DFT results

Formula & Space group & Functional & Result \\
\hline
C$_{20}$H$_{18}$Cr & P2$_1$/c & r2SCAN+rVV10 & electron m* (∥ b) 21 mₑ \\
Rb$_2$SeS$_2$ & Cmc2$_1$ & r2SCAN+rVV10 & electron effective mass along [100] 0.32 mₑ; m$_e$*[001] 0.57 mₑ; electron m* (∥ b) 5.3 mₑ \\
C6H5N5 & Cc & r2SCAN+rVV10 & electron effective mass m* along a direction tilted 5° from the reciprocal axis a* 3.7 mₑ; electron m* (∥ b) 4.1 mₑ; effective mass of electrons at an angle of 5° to the crystallographic c axis 16 mₑ \\
NpFe$_2$Li$_2$O$_6$ & C2/m & r2SCAN+U & effective electron mass at 3° to the ab-plane normal 8.8 mₑ; electron m* (∥ b) 13 mₑ; conduction-band effective mass at 3° from the a axis 20 mₑ \\
TbCmV2O8 & I-4m2 & r²SCAN & electron effective mass in the ab plane 1.2 mₑ; m$_e$*[001] 0.94 mₑ \\
C$_4$H$_{10}$BClN$_2$O & P$\bar{1}$ & r2SCAN+rVV10 & conduction-band effective mass at 18° from the a axis 1.0 mₑ; m$_e$* at 16° from the (010) plane normal 2.7 mₑ; effective mass of electrons at an angle of 15° to the crystallographic c axis 4.9 mₑ \\
NbAlLi$_4$O$_6$ & C2 & r²SCAN & conduction-band effective mass at 14° from the a axis 2.3 mₑ; electron m* (∥ b) 2.5 mₑ; effective electron mass at 14° to the ab-plane normal 11 mₑ \\
colquiriite AlCaLiF$_6$ & - & r²SCAN & electron effective mass in the ab plane 0.60 mₑ; m$_e$*[001] 0.59 mₑ \\
FrCm(SeO$_4$)$_2$ & P$\bar{3}$ & r²SCAN & electron effective mass in the ab plane 0.62 mₑ; m$_e$*[001] 0.64 mₑ \\
CsHBrF & Pm & r2SCAN+rVV10 & conduction-band effective mass at 21° from [10$\bar{1}$] 0.36 mₑ; electron m* (∥ b) 0.41 mₑ; conduction-band effective mass at 4° from [101] 0.42 mₑ \\
AgCO$_2$ & P2$_1$/c & r²SCAN & electron m* (∥ b) 2.5 mₑ; electron effective mass m* along a direction tilted 13° from the reciprocal axis a* 4.0 mₑ; effective mass of electrons at an angle of 13° to the crystallographic c axis 5.8 mₑ \\
Cs$_4$CmO$_4$ & C2/m & r2SCAN+rVV10 & effective electron mass at 18° to the ab-plane normal 5.7 mₑ; electron m* (∥ b) 17 mₑ; conduction-band effective mass at 18° from the a axis 34 mₑ \\
TiEuO$_3$Br & C2/m & r²SCAN & electron m* (∥ b) 3.6 mₑ; conduction-band effective mass at 14° from the a axis 6.3 mₑ; effective electron mass at 14° to the ab-plane normal 14 mₑ \\
Li3As & P63/mmc & r²SCAN & electron effective mass in the ab plane 0.36 mₑ; m$_e$*[001] 0.24 mₑ \\
V$_2$Ba$_3$Se$_8$ & R$\bar{3}$m & r2SCAN+rVV10 & electron effective mass in the ab plane 2.5 mₑ; m$_e$*[001] 2.5 mₑ \\
TlNb2PS10 & Pc & r2SCAN+rVV10 & electron m* (∥ b) 1.1 mₑ; electron effective mass perpendicular to the ab plane 2.8 mₑ; electron effective mass along [100] 7.1 mₑ \\
CsH$_2$F$_3$ & P2$_1$2$_1$2$_1$ & r²SCAN & electron m* (∥ b) 0.50 mₑ; m$_e$*[001] 0.52 mₑ; electron effective mass along [100] 0.54 mₑ \\
SrCrO$_5$As & C2/c & r2SCAN+U & electron effective mass m* along a direction tilted 3° from the reciprocal axis a* 1.3 mₑ; electron m* (∥ b) 1.8 mₑ; effective mass of electrons at an angle of 3° to the crystallographic c axis 4.9 mₑ \\
AcTeCl & Pnma & r2SCAN+rVV10 & electron m* (∥ b) 0.35 mₑ; electron effective mass along [100] 0.42 mₑ; m$_e$*[001] 0.60 mₑ \\
UCu$_2$Cs$_2$Se$_4$ & C2/m & r2SCAN+rVV10 & electron m* (∥ b) 3.9 mₑ; electron effective mass m* along a direction tilted 6° from the reciprocal axis a* 26 mₑ \\
Pb$_2$K$_2$Te$_2$S & C2/m & r2SCAN+rVV10 & effective mass of electrons at an angle of 13° to the crystallographic c axis 0.18 mₑ; electron effective mass m* along a direction tilted 13° from the reciprocal axis a* 1.0 mₑ; electron m* (∥ b) 2.8 mₑ \\
Li4PuO4 & C2/m & r²SCAN & electron m* (∥ b) 4.3 mₑ; conduction-band effective mass at 7° from the a axis 26 mₑ \\
IrRuF$_6$ & P312 & r²SCAN & electron effective mass in the ab plane 30 mₑ \\
GeRuS & Pmn21 & r²SCAN & electron effective mass along [100] 1.1 mₑ; m$_e$*[001] 1.3 mₑ; electron m* (∥ b) 3.5 mₑ \\